First-principles data

Q: What does r2SCAN on PBEsol geometries give for random substitution of rhodium by niobium in Rh (Fm-3m) (defect-to-lattice-site ratio 12.0:100)?
A: The density of states at the Fermi level is 1.0 states/(eV atom).

Task: estimate the LDA on PBEsol geometries result for random substitution of aluminum by silver in CuAl2 (I4/mcm) (Al-site fraction 9%, overall site fraction 6.2/100).
Answer: density of states at the Fermi level 0.36 states/(eV atom)